First-principles data

crystal  symmetry  functional  remark  min. optical phonon freq. at Γ (imag. as negative) [1/cm]
Hf2WTiO8  Cmm2  PBEsol  -  88.56
La2YScO6  P21/c  PBEsol  -  84.28
Ca2MnBiO6  C2/m  MACE-MPA-0 (machine-learned potential)  not the ground state  -59.86
CaSc4Ga5  P4/mmm  PET-OMAD-S (machine-learned potential)  -  65.27
Mg4Y3Cu2  C2/m  PET-OMAD-S (machine-learned potential)  -  62.60
HfTe4  P4/mcc  PET-OMat-S (machine-learned potential)  -  55.82
La3CrAl3Ge2  P-62m  SevenNet-l3i5 (machine-learned potential)  -  66.60
Fe5Pt4Ni  Pmmm  PBEsol  -  43.49